Computed values

* Σ5 (310)[001] symmetric tilt coincidence-site-lattice boundary in CsCl-type NiAl with Si occupying the Ni site, 1 solute atom per 0.78 nm²: DFT (r2SCAN) (remark: not checked against measurements; the host has moments that may be an artifact) Rice-Wang change in the work of separation per solute atom (negative if embrittling) (solute at its most stable site on either fracture surface) -1.17 eV, change in the work of separation per area (solute at its most stable site on either fracture surface) -0.24 J/m², free-surface segregation energy from a substitutional site in bulk NiAl (negative if bound) (solute at its most stable site on either fracture surface) -2.74 eV
* interstitial H at the coincidence interface of Al3Sc(111) with Ru(0001), one solute atom per 0.87 nm², matched at 3:13 surface cells, rotated by 16.1°, Ru strained by 2.7% and 2.7%: DFT (r2SCAN) (remark: this method missed its lab check; an idealized interface, with no sites tried inside the Ru; the conductor would break within itself first) Rice-Wang change in the work of separation per solute atom (negative if embrittling) (solute on the Ru fracture surface) -0.76 eV, change in the work of separation per area (solute on the Ru fracture surface) -0.14 J/m²
* phosphorus at the Σ3 (111)[1-10] symmetric tilt grain boundary in fcc copper, 1 solute atom per 0.66 nm²: DFT (r2SCAN) (remark: only its sign was checked against measurements) Rice-Wang change in the work of separation per solute atom (negative if embrittling) (solute at its most stable site on either fracture surface) -1.01 eV, change in the work of separation per area (solute at its most stable site on either fracture surface) -0.24 J/m²
* C at the Mo(110)/β-Si3N4(0001) coincidence interface, one solute atom per 1.05 nm², with Si3N4 strained 3.6% and 1.5% to fit a 15:2 surface-cell match at 19.5° rotation: DFT (r2SCAN) (remark: this method missed its lab check; an idealized interface, with no sites tried inside the Si3N4; the fracture surfaces are metastable) Rice-Wang change in the work of separation per solute atom (negative if embrittling) (solute on the Mo fracture surface) 0.10 eV, change in the work of separation per area (solute on the Mo fracture surface) 0.02 J/m²
* Ru at the metal/ceramic-type coincidence boundary joining Cu(111) to the Si-terminated (111) face of 3C-SiC, one solute atom per 0.72 nm², with SiC strained -1.4% and -1.4% to fit a 13:9 surface-cell match at 13.9° rotation: RPBE (remark: the same calculation in r2SCAN missed its lab check; an idealized interface, with no sites tried inside the SiC; the conductor would break within itself first) Rice-Wang change in the work of separation per solute atom (negative if embrittling) (solute on the Cu fracture surface) 1.04 eV
* Cl in place of Al at the RuAl(110) / TaN(0001) (WC-type, Ta-terminated) coincidence interface, one solute atom per 1.51 nm², with TaN strained 1.6% and -0.5% to fit a 6:10 surface-cell match at 24.7° rotation: RPBE (remark: the same calculation in r2SCAN missed its lab check; an idealized interface, with no sites tried inside the TaN; the conductor would break within itself first) Rice-Wang change in the work of separation per solute atom (negative if embrittling) (solute on the RuAl fracture surface) -2.23 eV
* As substituting for Si at the (114)[1-10] symmetric tilt grain boundary in C11b WSi2, one solute atom per 0.82 nm²: DFT (r2SCAN) (remark: not checked against measurements) Rice-Wang change in the work of separation per solute atom (negative if embrittling) (solute at its most stable site on either fracture surface) -1.38 eV, change in the work of separation per area (solute at its most stable site on either fracture surface) -0.27 J/m², free-surface segregation energy from a substitutional site in bulk WSi2 (negative if bound) (solute at its most stable site on either fracture surface) -2.07 eV
* Ta at the Cu(111)/TiN(111) coincidence interface with Ti-terminated TiN, one solute atom per 0.66 nm², with TiN strained -2.4% and -2.4% to fit a 4:3 surface-cell match at 30° rotation: DFT (r2SCAN) (remark: this method missed its lab check; an idealized interface, with no sites tried inside the TiN; the conductor would break within itself first) Rice-Wang change in the work of separation per solute atom (negative if embrittling) (solute on the Cu fracture surface) 0.50 eV, change in the work of separation per area (solute on the Cu fracture surface) 0.12 J/m²
* substitutional W on Si sites at the (110) twin boundary of MnP-type NiSi, 1 solute atom per 0.68 nm²: DFT-PBEsol (remark: not checked against measurements; the fracture surfaces are metastable) Rice-Wang change in the work of separation per solute atom (negative if embrittling) (solute left where the cleavage finds it) 0.58 eV
* N at the (21-31) twin interface of hcp Ru, 1 solute atom per 0.93 nm²: DFT-PBEsol (remark: only its sign in r2SCAN was checked against measurements) Rice-Wang change in the work of separation per solute atom (negative if embrittling) (solute at its most stable site on either fracture surface) -1.27 eV
* Co at the coincidence interface of Ru(0001) with Ti-terminated TiN(111), one solute atom per 1.01 nm², matched at 16:13 surface cells, rotated by 13.9°, TiN strained by 0.3% and 0.3%: DFT (r2SCAN) (remark: this method missed its lab check; an idealized interface, with no sites tried inside the TiN; the conductor would break within itself first) Rice-Wang change in the work of separation per solute atom (negative if embrittling) (solute on the TiN fracture surface) 0.53 eV, change in the work of separation per area (solute on the TiN fracture surface) 0.08 J/m²
* Ag at the Σ17 (530)[001] STGB in bcc Mo, 1 solute atom per 0.87 nm²: RPBE (remark: only its sign in r2SCAN was checked against measurements) Rice-Wang change in the work of separation per solute atom (negative if embrittling) (solute left where the cleavage finds it) -0.69 eV